We ran SevenNet-l3i5 (machine-learned potential) on Hf2TaTiO8 (C222, no. 21) and found that its volume is 13.5 Å³ per atom.
We ran PET-OMat-S (machine-learned potential) on neutral antisite Ta on the Nb sublattice (site 2 of 4) in HfTaNb6 (Amm2, no. 38) (32-atom cell, from the pure elements) and found that its formation energy is 0.02 eV.
When MgCd2Te3 (Cc) is calculated with PET-OMat-S (machine-learned potential), the formation energy is -0.60 eV per atom.
We ran r2SCAN on the (001) surface of wolframite-type GaTaO4 (P2/c) (12.4 Å film) and found that its electron affinity is 3.68 eV.
We ran r²SCAN+D3(BJ)-ATM+SOC on the (11-20) face of ordered V2Ge0.5Si0.5N (P-6m2, no. 187) (7.3 Å film) (remark: doubtful: it includes the strain energy of another functional's geometry) and found that its surface energy is 2.26 J/m².
We ran PET-OMat-S (machine-learned potential) on the (11-20) face of Ti2AlC (R3m, no. 160) (4.5 Å film) and found that its surface energy is 2.32 J/m².
We ran r2SCAN on a neutral vacancy on the Ga sublattice in Sr3Ga2As4 (C2/c, no. 15) (36-atom cell, from the pure elements) and found that its formation energy is 3.11 eV.
We ran vdW-DF2 on a Sb-on-As substitution in AlAs (P42/mnm, no. 136) (1 in 16) (remark: doubtful: it includes the strain energy of another functional's geometry) and found that its substitution energy is 0.84 eV.